DFT results

Bi2O2Te (I4/mmm), palladium replacing bismuth, 1 of 10 replaced
functional: r²SCAN
mean density of states in a window of roughly ±0.4 eV centred on EF: 0.219 states/eV per atom

TaIr (Pmma), Pt substituting for Ta (site 2 of 2), 1 in 12
functional: r²SCAN+SOC
remark: doubtful: it includes the strain energy of another functional's geometry
substitution energy: 0.0 eV

(110)-oriented Pt2Ni5Ga2 surface (C2/m), 13.5 Å thick film
functional: r²SCAN
WF: 4.9 eV

modified-fluorite RuO2, vanadium replacing ruthenium, 1 of 8 replaced
functional: PET-OMAD-S (machine-learned potential)
substitution energy: -3.4 eV

Y3PdAg2 (P-3m1), platinum replacing palladium, 1 of 6 replaced
functional: r²SCAN+SOC
substitution energy: -0.9 eV

fluorite-type CoSi2 (Fm-3m), palladium replacing silicon, 1 of 32 replaced
functional: GGA-PBEsol
mean density of states in a window of roughly ±0.4 eV centred on EF: 0.400 states/eV per atom

Ba2Pd4GaSb3 (P-4m2), neutral gallium-on-palladium antisite defect (site 2 of 3), simulation box of 30 atoms
functional: GGA-PBEsol
mean density of states in a window of roughly ±0.4 eV centred on EF: 0.479 states/eV per atom

SrPd3Au2 (P6/mmm), La substituting for Sr, 1 in 6
functional: TM
mean density of states in a window of roughly ±0.4 eV centred on EF: 0.555 states/eV per atom

RbAu3Se2 (P-3m1)
functional: DD-RSH-CAM
computed band gap Eg: 3.4 eV

LuAu4 (I4/m)
functional: r²SCAN
mean density of states in a window of roughly ±0.2 eV centred on EF: 0.261 states/eV per atom

Mn9SiGe2 (P-3m1)
functional: GGA-PBEsol
volume per atom: 11 Å³ per atom

Zr3N2 (R3m), neutral nitrogen-site vacancy (site 1 of 2), simulation box of 35 atoms
functional: r²SCAN
mean density of states in a window of roughly ±0.4 eV centred on EF: 0.591 states/eV per atom

CoNi4Al5 (C2/m)
functional: PET-OMat-S (machine-learned potential)
lowest zone-center optical phonon frequency (negative if imaginary): 127.2 cm⁻¹

ordered Hf3.75Ti0.25ZnGeC2 (P3m1)
functional: HSE
mean density of states in a window of roughly ±0.4 eV centred on EF: 0.314 states/eV per atom

(001)-oriented MgRh2Si surface (Cmcm), 10.5 Å thick film
functional: r²SCAN
mean density of states in a window of roughly ±0.2 eV centred on EF: 0.413 states/eV per atom

(11-20)-oriented ordered Cd0.25Hg0.75Se0.5Te0.5 surface (R3m), 6.7 Å thick film
functional: HSE12
electron affinity χ: 4.0 eV

Ta12Os3Ru (I4/mmm)
functional: r²SCAN
volumetric mass density: 17.43 g/cm^3
mean nearest-neighbour distance: 2.788 Å
cell parameter a: 6.415 Å
unit-cell edge length c: 13.16 Å
average distance d_avg from Ru to the 8 nearest atoms: 2.774 Å
average distance d_avg from Os to the 8 nearest atoms: 2.775 Å

WMo3Ru4 (P-6m2)
functional: r²SCAN
mean density of states in a window of roughly ±0.2 eV centred on EF: 0.837 states/eV per atom

KNiIrCl6 (P312), neutral chlorine self-interstitial, simulation box of 27 atoms
functional: GGA-PBEsol
remark: doubtful: the moment doesn't fit the electron count, so bands are partly filled on this k-mesh
net μ_spin per cell: 6.878 Bohr magnetons
maximum spin magnetic moment on a single atom: 1.406 Bohr magnetons

MnNi5Zn6 (Immm)
functional: r²SCAN
mean density of states in a window of roughly ±0.4 eV centred on EF: 0.381 states/eV per atom
spin polarization ratio near the Fermi energy: -12.76 %
Hill-averaged shear modulus GH: 60.03 GPa
Hill-averaged Young's modulus: 159.2 GPa
maximum spin magnetic moment on a single atom: 3.760 Bohr magnetons
Poisson's ratio (Hill): 0.326

(110)-oriented Ni3CuAl2 surface (P4/mmm), 8.2 Å thick film
functional: PET-OMat-S (machine-learned potential)
surface energy per unit area: 1.6 J/m²

(111)-oriented Nb2Ru6B surface (Fm-3m), 4.5 Å thick film
functional: HSE
WF: 4.9 eV

Mo2P3 (P-6m2), neutral molybdenum-site vacancy, simulation box of 35 atoms
functional: v2-sregTM
mean density of states in a window of roughly ±0.4 eV centred on EF: 0.297 states/eV per atom

Ti6Ni7 (R-3m)
functional: MEAM (force field)
lowest zone-center optical phonon frequency (negative if imaginary): 83.15 cm⁻¹

Mg5Y3 (Cmmm), lithium replacing magnesium (site 3 of 3), 1 of 20 replaced
functional: r²SCAN
cell parameter a: 7.666 Å
b-axis length: 10.57 Å
unit-cell edge length c: 5.215 Å
doped-site bond distance d_avg, averaged over the 14 nearest neighbours: 3.459 Å
ΔV/V (per-atom volumes): -0.299 %

(010)-oriented DyWB4 surface (Pbam), 11.6 Å thick film
functional: GGA-PBEsol
surface energy per unit area: 2.9 J/m²

hexagonal ZrO
functional: r²SCAN
cell parameter a: 5.284 Å
unit-cell edge length c: 3.193 Å
volumetric mass density: 6.918 g/cm^3
mean nearest-neighbour distance: 2.184 Å
min. internuclear distance: 2.144 Å

Cs4HgP2 (R-3m), (11-20) surface, 9.2 Å film
functional: r²SCAN
surface energy per unit area: 0.3 J/m²

(100)-oriented D022 TaNi3 surface (I4/mmm), 3.6 Å thick film
functional: r²SCAN
mean nearest-neighbour distance: 2.429 Å
extent of the slab's atomic coordinates along the surface normal: 1.676 Å
min. internuclear distance: 2.425 Å

Sc4GeAsTe2 (P2/m), Sb substituting for As, 1 in 4
functional: HSE
substitution energy: 1.1 eV

Cr3Si-type Nb3Si, tantalum replacing niobium, 1 of 24 replaced
functional: SG4
mean density of states in a window of roughly ±0.4 eV centred on EF: 1.057 states/eV per atom

rock-salt ScS (Fm-3m), Na substituting for Sc, 1 in 16
functional: SOGGA
mean density of states in a window of roughly ±0.4 eV centred on EF: 0.472 states/eV per atom